(0001) rhombohedral NiGeO3 surface (R-3), 4.5 Å slab
functional: r2SCAN
maximum site-projected spin moment: 1.588 μB